Calculated properties

tetragonal Ti2CS2 in I4/mmm
functional: r²SCAN+D3(BJ)
remark: doubtful
lattice parameter c: 10.65 Å

orthorhombic SnO in Pmn2_1
functional: rVV10
remark: doubtful
lattice parameter c: 3.929 Å

Co5Ag6Cu in P3m1, -3.6% biaxial strain in the (10-10) plane
functional: PBE
lattice parameter c: 25.92 Å
mass per unit volume: 9.902 g/cm3
average distance from each atom to its closest neighbor: 2.550 Å
shortest Cu–neighbor distance in the first coordination shell: 2.646 Å
distance from copper to the furthest atom in its first coordination sphere: 2.792 Å
lattice strain Δd/d0 of the (10-10) planes: 3.452 %

rhombohedral TaTe2 in R-3m, +3% uniaxial strain along [11-20]
functional: PBE+D3(BJ)
lattice parameter c: 20.45 Å
mass per unit volume: 9.155 g/cm3
average distance from each atom to its closest neighbor: 2.787 Å
shortest Te–neighbor distance in the first coordination shell: 2.787 Å
distance from tellurium to the furthest atom in its first coordination sphere: 2.800 Å
mean transverse strain ε_trans: -0.500 %
experimental value: unstrained TaTe2 (rhombohedral, R-3m): density 9.4 g/cm³

Cs2SnICl5 in I4mm, -1.5% biaxial strain in the (100) plane
functional: PBE
lattice parameter c: 10.50 Å
mass per unit volume: 3.480 g/cm3
average distance from each atom to its closest neighbor: 2.823 Å
shortest Cl–neighbor distance in the first coordination shell: 2.462 Å
distance from chlorine to the furthest atom in its first coordination sphere: 2.494 Å
lattice strain Δd/d0 of the (100) planes: 1.173 %

tetragonal Na3V6N11 in P4bm, -1% uniaxial strain along [100]
functional: r2SCAN
lattice parameter c: 5.108 Å
mass per unit volume: 3.171 g/cm3
average distance from each atom to its closest neighbor: 1.903 Å
shortest N–neighbor distance in the first coordination shell: 1.756 Å
distance from nitrogen to the furthest atom in its first coordination sphere: 1.864 Å
mean transverse strain ε_trans: 0.324 %

Ta3Ru2 in P4/mmm, +0.5% biaxial strain in the (100) plane
functional: PBEsol
lattice parameter c: 15.76 Å
mass per unit volume: 15.55 g/cm3
average distance from each atom to its closest neighbor: 2.736 Å
shortest Ru–neighbor distance in the first coordination shell: 2.714 Å
distance from ruthenium to the furthest atom in its first coordination sphere: 3.284 Å
lattice strain Δd/d0 of the (100) planes: -0.956 %

tetragonal TiTaNbCo9 in P4mm, -0.8% biaxial strain in the (100) plane
functional: PBE
lattice parameter c: 10.73 Å
mass per unit volume: 10.09 g/cm3
average distance from each atom to its closest neighbor: 2.524 Å
shortest Ta–neighbor distance in the first coordination shell: 2.540 Å
distance from tantalum to the furthest atom in its first coordination sphere: 2.577 Å
lattice strain Δd/d0 of the (100) planes: 0.778 %